Calculated properties

EAM (force field) gives CoNi2Cu2 (I4/mmm) a bulk modulus K of 142 GPa.
PBEsol predicts that a C atom occupying a N lattice site (C_N) (site 2 of 3) in AsB4N3 (#156) (x_C = 16.7%) has a lattice constant a of 2.704 Å, a cell parameter along the c axis of 10.46 Å, an average distance from the impurity site to the 4 nearest atoms of 1.589 Å and an atomic volume change ΔΩ/Ω0 of 11.08 %.
LDA predicts that the (11-20) facet of AuCuSnBi intermetallic (#156) (film thickness 8.7 Å) has an average DOS within approximately ±0.2 eV of the Fermi level of 0.420 states/eV per atom.
PBE+D3 predicts that Cd5STe4(11-20) surface (#160) (film thickness 9.2 Å) (remark: doubtful: it includes the strain energy of another functional's geometry) has a γ_surf of 0.3 J/m².